DFT results

[HSE06-D3(BJ)//r2SCAN+rVV10] non-crystalline SiO₂ with 4.1 surface OH groups per square nanometer, trichloro(cyclopentadienyl)hafnium adsorbed on a full inhibitor layer of acetic acid (bound by AcOH + OH* → C2H3O2* + H2O; 3.4 per nm²), less one molecule per cell,, supercell area of 1.45 nm² (remark: not checked against measurements; one patch of a glass that a learned potential made; the slab has a lower form): energy of molecular adsorption, with negative values meaning bound = -0.96 eV